First-principles data

At the DFT (r2SCAN) level, Ba3Sr3Be2O8 in P1 shows a D_calc of 5.29 g/cm^3, an energy relative to competing phases of 27 meV/atom and a cohesive energy per atom of 5.50 eV per atom.
According to DFT (r2SCAN), triclinic Bi24O37 in P1 has a D_calc of 8.91 g/cm^3 and an energy relative to competing phases of 17 meV/atom.
At the DFT (r2SCAN) level, tetragonal MgZr4 in I4/m shows a D_calc of 5.64 g/cm^3, an energy relative to competing phases of 66 meV/atom, a cohesive energy per atom of 4.84 eV per atom and a DOS(E_F) of 0.98 per eV per atom.
In the lab, BeSiN2 (wurtzite, P63mc) shows a density of 3.24 g/cm³ (calculated from lattice parameters, X-ray). At the DFT (r2SCAN) level, orthorhombic beryllium silicon nitride in Pna2_1 shows a D_calc of 3.19 g/cm^3, an energy relative to competing phases of 26 meV/atom and a cohesive energy per atom of 5.88 eV per atom.
According to DFT (r2SCAN), orthorhombic VCr2C2 in Cmcm has a D_calc of 6.18 g/cm^3 and a DOS(E_F) of 0.598 per eV per atom.
At the r²SCAN+rVV10 level, Mg2Hg8SeS9 in P1 shows a D_calc of 7.54 g/cm^3, an energy relative to competing phases of 85 meV/atom and a cohesive energy per atom of 2.45 eV per atom.
At the DFT (r2SCAN) level, cubic Co4GaAl3 in Im-3m shows a D_calc of 7.00 g/cm^3, an energy relative to competing phases of 2 meV/atom, a cohesive energy per atom of 4.51 eV per atom and a DOS(E_F) of 0.20 per eV per atom.
At the r²SCAN+rVV10 level, tetragonal Cs2K2Mg3F10 in I4/mmm shows a D_calc of 4.05 g/cm^3, an energy relative to competing phases of 51 meV/atom and a cohesive energy per atom of 4.52 eV per atom.
When NaAlO2 (β, Pna21) is measured, the density is 2.693 g/cm³. At the DFT (r2SCAN) level, tetragonal sodium aluminate in I-42d shows a D_calc of 2.81 g/cm^3 and an energy relative to competing phases of 13 meV/atom.
According to DFT (r2SCAN), hexagonal TaMoC2 in P6_3/mmc has a D_calc of 11.69 g/cm^3, an energy relative to competing phases of 118 meV/atom, a cohesive energy per atom of 7.51 eV per atom and a DOS(E_F) of 0.46 per eV per atom.
At the DFT (r2SCAN) level, Li11Ti5O16 in P-1 shows a D_calc of 3.37 g/cm^3, an energy relative to competing phases of 30 meV/atom and a cohesive energy per atom of 5.45 eV per atom.
At the DFT (r2SCAN) level, tetragonal ThZnAsN in P4/nmm shows a D_calc of 8.47 g/cm^3, an energy relative to competing phases of -157 meV/atom and a cohesive energy per atom of 5.09 eV per atom.
At the DFT (r2SCAN) level, orthorhombic ZrGa2 in Cmmm shows a D_calc of 7.21 g/cm^3, an energy relative to competing phases of 25 meV/atom and a DOS(E_F) of 0.31 per eV per atom.
According to DFT (r2SCAN), cubic Zr3MoN4 in Pm-3m has a D_calc of 7.57 g/cm^3, an energy relative to competing phases of 116 meV/atom, a cohesive energy per atom of 6.73 eV per atom and a DOS(E_F) of 0.32 per eV per atom.
At the DFT (r2SCAN) level, Pd3PtSb4 in P2/m shows a D_calc of 10.04 g/cm^3, a cohesive energy per atom of 3.95 eV per atom and a DOS(E_F) of 0.41 per eV per atom.
At the DFT (r2SCAN) level, D024 TiPd3 shows a D_calc of 10.33 g/cm^3, an energy relative to competing phases of -83 meV/atom, a cohesive energy per atom of 4.90 eV per atom and a DOS(E_F) of 0.31 per eV per atom.
At the DFT (r2SCAN) level, CsAl2Hf2F15 in C2 shows a D_calc of 4.58 g/cm^3, an energy relative to competing phases of 49 meV/atom and a cohesive energy per atom of 5.56 eV per atom.
Experimentally, NiAs2 (Pbca) has a density of 7.12 g/cm³ (pararammelsbergite). According to DFT (r2SCAN), NiAs2 in Pbca has a D_calc of 7.21 g/cm^3, an energy relative to competing phases of -53 meV/atom, a cohesive energy per atom of 3.73 eV per atom and a DOS(E_F) of 0.14 per eV per atom.
At the DFT (r2SCAN) level, tetragonal Th3Bi in P4/nmm shows a D_calc of 11.28 g/cm^3, an energy relative to competing phases of 147 meV/atom, a cohesive energy per atom of 5.27 eV per atom and a DOS(E_F) of 0.97 per eV per atom.
At the DFT (r2SCAN) level, monoclinic Ta5Ru6Sn in P2/m shows a D_calc of 14.29 g/cm^3, an energy relative to competing phases of 42 meV/atom, a cohesive energy per atom of 7.07 eV per atom and a DOS(E_F) of 0.54 per eV per atom.
At the r²SCAN+U+rVV10 level, Fe9Si12B3O40NH8 in Cm shows a D_calc of 2.47 g/cm^3 and an energy relative to competing phases of 44 meV/atom.
According to r²SCAN+rVV10, tetragonal Be2TeSe in P4_12_12 has a D_calc of 4.54 g/cm^3, an energy relative to competing phases of 96 meV/atom and a cohesive energy per atom of 3.85 eV per atom.
At the r²SCAN+rVV10 level, trigonal SmAgTe2 in P3m1 shows a D_calc of 6.61 g/cm^3 and an energy relative to competing phases of 38 meV/atom.
At the DFT (r2SCAN) level, tetragonal CsTi2Ir8Sb2 in P4/mmm shows a D_calc of 13.24 g/cm^3, an energy relative to competing phases of 27 meV/atom, a cohesive energy per atom of 6.15 eV per atom and a DOS(E_F) of 0.68 per eV per atom.
According to DFT (r2SCAN), hexagonal LiTaO2 in P6_3/mmc has a D_calc of 9.64 g/cm^3, an energy relative to competing phases of -28 meV/atom and a cohesive energy per atom of 6.36 eV per atom.
At the r²SCAN+rVV10 level, rhombohedral Li3Cd28VSe32 in R3m shows a D_calc of 5.35 g/cm^3, an energy relative to competing phases of 31 meV/atom and a cohesive energy per atom of 2.83 eV per atom.
According to DFT (r2SCAN), trigonal MnTi6C3O6 in P-31m has a D_calc of 4.47 g/cm^3, an energy relative to competing phases of 76 meV/atom, a cohesive energy per atom of 6.65 eV per atom and a DOS(E_F) of 0.24 per eV per atom.
At the DFT (r2SCAN) level, Sm3RhTe2 in C2/m shows a D_calc of 7.66 g/cm^3, an energy relative to competing phases of 30 meV/atom and a DOS(E_F) of 0.58 per eV per atom.
At the DFT (r2SCAN) level, orthorhombic SrNb8O14 in Pbam shows a D_calc of 6.19 g/cm^3, an energy relative to competing phases of -29 meV/atom and a cohesive energy per atom of 6.81 eV per atom.
According to DFT (r2SCAN), orthorhombic TaNiGa in Imma has a D_calc of 12.47 g/cm^3, a cohesive energy per atom of 5.54 eV per atom and a DOS(E_F) of 0.762 per eV per atom.
At the r²SCAN+rVV10 level, TbEr3Br6 in P2/m shows a D_calc of 5.61 g/cm^3 and an energy relative to competing phases of 25 meV/atom.
At the DFT (r2SCAN) level, monoclinic TiFe14Co26Ni4Cu2Ga16Ge in Pm shows a D_calc of 8.69 g/cm^3, an energy relative to competing phases of 46 meV/atom, a cohesive energy per atom of 4.44 eV per atom and a DOS(E_F) of 0.32 per eV per atom.